compound	space group	system	method	result
lithium indium diselenide (LiInSe2)	No. 33	(010) surface, t_film = 4.2 Å	PBEsol+D3(BJ)	electron affinity 3.91 eV
AlInP2	P-4m2	-	CHGNet 0.3.0 (machine-learned potential)	bulk modulus K 59 GPa
α-LiGaO2	R-3m	(11-20) surface, 7.3 Å film	WC	electron affinity 3.38 eV
WTaAs2	No. 25	substitutional Nb on the Ta site, with 12.5% niobium	DFT-r2SCAN	N(E) within ~0.4 eV of E_F 0.385 states/eV per atom
cesium hexafluoroantimonate (CsSbF6)	No. 148	(11-20) surface, t_film = 12.2 Å	HSE06@PBE	E_vac − E_VBM 11.31 eV
CoSO	P3m1	-	PBE+D3(BJ)	formation energy per atom -0.53 eV per atom
PtIrNa8O8	No. 83	-	SevenNet-0 (machine-learned potential)	volume 14.4 Å³/atom
PtSTe	P63mc	sheet, 1 layer	PBE+D3(BJ)	N(E) within ~0.2 eV of E_F 1.179 states/eV per atom